- InAlPAs (Pmm2, no. 25): GW (G0W0@HSE06) calculated band gap 1.90 eV
- SrAsH (P2$_1$/m, no. 11), +1.6% biaxial strain parallel to (010): DD-RSH-CAM calculated band gap 1.45 eV
- ScInAl2O6 (P-3m1), at 8 GPa: HSE06 calculated band gap 4.99 eV
- AgYO$_2$ (P6$_3$/mmc, no. 194), keeping the KYO$_2$ lattice: HSE06 calculated band gap 2.33 eV